Calculated properties

Crystal; Symmetry; System; Theory; Result
ScHf3N4; Pm-3m; start: PBEsol; G0W0@PBEsol; "excited-electron lifetime at 2 eV from one-shot GW on top of PBEsol 7.2 fs; inelastic mean free path λ for electrons at 2 eV from one-shot GW with a PBEsol starting point 6.2 nm; G0W0/PBEsol hot-hole lifetime at 2 eV 7.6 fs; PBEsol+G₀W₀ inelastic mean free path (IMFP) of 2 eV holes 6.9 nm; inelastic mean free path λ for electrons at 5 eV from one-shot GW with a PBEsol starting point 1.1 nm"
Fe₂Pd; Immm; -; G0W0@PBEsol; "excited-electron lifetime at 2 eV from one-shot GW on top of PBEsol 1.9 fs; inelastic mean free path λ for electrons at 2 eV from one-shot GW with a PBEsol starting point 0.9 nm; inelastic mean free path λ for electrons at 5 eV from one-shot GW with a PBEsol starting point 1.2 nm; G0W0/PBEsol hot-hole lifetime at 2 eV 3.2 fs; PBEsol+G₀W₀ inelastic mean free path (IMFP) of 2 eV holes 0.7 nm; λ_maj/λ_min for 2 eV electrons (G0W0/PBEsol) 25.1"